Computed values

Formula & Symmetry & System & Theory & Remark & Result \\
\hline
(10$\bar{1}$0)-oriented rhombohedral La$_6$IrCo surface & R$\bar{3}$, #148 & film 5.9 angstroms in thickness & optPBE-vdW & - & calculated bandgap energy 0.00 eV \\
tetragonal Co$_8$Pt & I4/mmm, #139 & neutral H in an interstitial position, Pt-rich limit, 27-atom supercell & SevenNet-l3i5 (machine-learned potential) & - & E$_{form}$ 0.34 eV \\
Zr2Ti3NbN6 & Pmm2 & neutral N vacancy (site 6 of 6), 48-atom cell, from the pure elements & HSE06 & doubtful: it includes the strain energy of another functional's geometry & E$_{form}$ 2.26 eV \\
WMoS3Se & Pmc21 & sheet, 3 layers & HISS+SOC & - & calculated bandgap energy 1.27 eV \\
rhombohedral CdHgZn$_2$Te$_4$ & R3m, #160 & Mg-for-Zn substitution (site 2 of 2), site fraction 1/8 & r2SCAN+SOC & doubtful: it includes the strain energy of another functional's geometry & ΔE$_{sub}$ -0.99 eV \\
TaNb4C5 & R-3m & - & PBEsol & - & DOS within ~0.4 eV of E$_F$ 0.351 states/eV per atom \\
TiNb & P4/mmm & (110) surface, 7.2 Å film & r2SCAN & - & surface energy σ 2.17 J m⁻² \\
trigonal Ru$_4$Rh$_3$Co$_5$ & P3m1, #156 & Pt-for-Co substitution (site 5 of 5), x_Pt = 20% & r2SCAN & - & DOS within ~0.4 eV of E$_F$ 1.017 states/eV per atom; spin polarisation near the Fermi level -4.41 %; cell spin magnetic moment 8.228 Bohr magnetons; maximum local spin moment 2.015 Bohr magnetons \\
Zn4STe3 & P3m1 & - & r2SCAN & - & cell parameter a 4.199 angstrom; c 13.76 angstrom \\
tetragonal BaSr$_3$CaZn & I4/mmm, #139 & - & PET-OMat-S (machine-learned potential) & - & arithmetic mean of the Voigt and Reuss shear moduli 8.57 GPa; Hill-averaged Young's modulus 21.28 GPa; maximum zone-centre phonon frequency ω$_{max}$ of the modelled cell 126.3 1/cm; mixing enthalpy with respect to P4/mmm Ba$_4$CaZn and P4/mmm Sr$_4$CaZn -1.967 meV/atom; Poisson's ratio from the Hill-averaged bulk and shear moduli 0.242; longitudinal sound speed in the polycrystalline material 2.862 km/s \\
(010)-oriented orthorhombic Rb$_2$Au$_2$SeTe surface & Amm2, #38 & film 3.5 angstroms in thickness & HSEsol & doubtful: the cells may differ in a second way, such as a distortion that only some of them made, so their differences needn't come from the stated change & conduction band minimum below the vacuum level 2.35 eV \\
tetragonal Sc$_4$TiAl$_3$ & P4/mmm, #123 & neutral Ti-on-Al antisite defect (site 1 of 3), 32-site supercell, all Δμ = 0 relative to the elemental phases & MS-B86bl & doubtful: it includes the strain energy of another functional's geometry & E$_{form}$ 1.88 eV \\
NiAs-type aluminium arsenide & P6$_3$/mmc, #194 & - & PBEsol & - & DOS within ~0.4 eV of E$_F$ 0.243 states/eV per atom \\
(010)-oriented monoclinic Ga$_4$BNP$_4$ surface & Cm, #8 & film 7.2 angstroms in thickness & PBEsol & - & conduction band minimum below the vacuum level 4.20 eV \\
monoclinic Y$_8$C$_2$Se$_3$S & C2/m, #12 & - & PBEsol & - & atomic volume 23.6 Å3/atom \\
rhombohedral Cs$_5$CuSb$_2$ & R$\bar{3}$m, #166 & - & PBEsol & - & atomic volume 42.3 Å3/atom \\